## ordered Hf$_{0.5}$Zr$_{0.5}$O$_{2}$ (space group Pc, No. 7), H-W pair ($\mathrm{H_{i}}$–$\mathrm{W_{Hf}}$), polar orthorhombic phase, Hf and Zr in alternate (001) planes, charge 0, spin 1/2, about C1 symmetry, nucleus: H with 1 W at 1.65 Å and 1 Zr at 2.39 Å, part of the defect, 1.65 Å from the atom with the most spin
PBEsol on HSE06 geometries results
isotropic ¹H hyperfine coupling a: -35.9 MHz
axial ¹H hyperfine coupling b (A∥ = a + 2b): 8.53 MHz
net spin on the atom (in its Voronoi cell): -0.005 electrons

## alpha-aluminium oxide (space group R-3c, No. 167), H-Zr pair ($\mathrm{H_{i}}$–$\mathrm{Zr_{Al}}$), charge +1, spin 1/2, about C1 symmetry, nucleus: H with 1 O at 1.59 Å and 1 Zr at 1.93 Å, part of the defect and with the most spin
HSE06 results
remark: this charge is never the stable one
isotropic ¹H hyperfine coupling a: 1039 MHz
axial ¹H hyperfine coupling b (A∥ = a + 2b): 12.7 MHz
net spin on the atom (in its Voronoi cell): 0.537 electrons
net s spin on the atom (in its PAW sphere): 0.269 electrons
net p spin on the atom (in its PAW sphere): 0.006 electrons